DFT results

Calculations on a neutral Pt-on-Sr antisite defect in Sr2HfPtO6 (space group C2/m) (30-atom simulation cell, with respect to the elemental phases) with HSE06 yield a ΔE_f of 7.9 eV.
Calculations on a neutral vacant S site (next to 2 Cd and 2 Ga) in AgCd2GaS2Se2 (space group Pm) (32-atom simulation cell, with respect to the elemental phases) with HSE06 (remark: doubtful: it includes the strain energy of another functional's geometry) yield a ΔE_f of 3.6 eV.
With HSE06, we obtain for a neutral Sn-on-Pt antisite defect in SnPtO4 (space group P2/m) (24-atom simulation cell, with respect to the elemental phases) (remark: doubtful: it includes the strain energy of another functional's geometry) a ΔE_f of -3.7 eV.
Calculations on a neutral Y vacancy in Mg3Y3PtCuZn (space group P3) (27-atom cell, from the pure elements) with PBEsol yield a ΔE_f of 2.8 eV.
Calculations on neutral Li at an interstitial site in Sc2CrSbO8 (space group Cmmm) (24-atom simulation cell, with respect to the elemental phases) with r2SCAN yield a ΔE_f of -3.3 eV.
Calculations on a neutral vacant Be site in zinc-blende BePo (32-atom supercell, Be-rich conditions) with PET-MAD-S 1.6 (machine-learned potential) yield a ΔE_f of 1.1 eV.
Calculations on a neutral Br vacancy (next to 3 V) in V2MnBr6 (space group C2/m) (27-atom cell, from the pure elements) with r2SCAN+rVV10 (remark: not the ground state) yield a ΔE_f of 4.2 eV.
With r2SCAN, we obtain for a neutral Co vacancy in AgCo2GaF8 (space group Cmmm) (24-atom cell, from the pure elements) (remark: not the ground state) a ΔE_f of 3.0 eV.
Calculations on a neutral vacant N site (next to 3 Ti and 3 Zr) in Zr2TiRuN4 (space group P21/m) (32-atom simulation cell, with respect to the elemental phases) with HSE06 (remark: doubtful: it includes the strain energy of another functional's geometry) yield a ΔE_f of 3.4 eV.
Calculations on a neutral Zn vacancy (8-fold site) in Y3Zn9Al2 (space group C2/m) (28-atom cell, from the pure elements) with PBEsol yield a ΔE_f of 1.8 eV.
Calculations on a neutral vacant Ba site in LiBa2PtO6 (space group Fm-3m) (40-atom simulation cell, with respect to the elemental phases) with r2SCAN-L yield a ΔE_f of 9.4 eV.
With PET-MAD-S 1.6 (machine-learned potential), we obtain for a neutral B interstitial in Sr2RuRhSi2 (space group P-4m2) (24-atom cell, from the pure elements) a ΔE_f of 1.4 eV.